{"formula": "amorphous GeS2", "case": "one triplet O2 molecule, at one cell's bottleneck, centred 2.42 Å from the nearest atom of the undisturbed glass, closest contact O to S 2.94 Å", "xc": "r2SCAN+rVV10", "remark": "a learned potential made the glass; the search can miss sites where the gas takes an electron or reacts; the top is approximate, as no saddle converged", "jump distance [angstrom]": 4.4, "maximum net displacement of a glass atom in the jump over the barrier [angstrom]": 0.4, "single-hop migration barrier from the shallower site (coarser settings) [eV]": 0.08, "activation energy for that single hop out of the deeper well (coarser computational settings) [eV]": 0.50}
{"formula": "CaMgSi2O6 in non-crystalline form", "case": "one Ar atom, at one cell's bottleneck, in a ring of 2 Ca, 3 Si and 5 O atoms, centred 1.09 Å from the nearest atom of the undisturbed glass, closest contact Ar to O 2.67 Å", "xc": "r2SCAN+rVV10", "remark": "a learned potential made the glass; bonds of the glass change; a lower path may be missing", "jump distance [angstrom]": 3.3, "maximum net displacement of a glass atom in the jump over the barrier [angstrom]": 1.8, "single-hop migration barrier from the shallower site (coarser settings) [eV]": 0.88, "activation energy for that single hop out of the deeper well (coarser computational settings) [eV]": 1.19}